Calculated properties

CH3C(CH2)C(CH2)(CH3)O* + O* -> CH3C(CH)C(CH2)(CH3)O* + OH* on Ru (0001) by optB88-vdW//rev-vdW-DF2 (remark: the same calculation in rev-vdW-DF2 missed its lab check) => activation energy Ea (reference: reactants adsorbed separately) 1.62 eV
conversion of surface-bound Al(CH3)3 and MoO2F2 into surface-bound Al(CH3)3F and MoO2F on Mo(110) by r2SCAN+rVV10//rev-vdW-DF2 (remark: the same calculation in rev-vdW-DF2 missed its lab check; only an estimate, as no saddle converged; further bonds break past the saddle) => activation energy Ea (reference: reactants adsorbed separately) 0.41 eV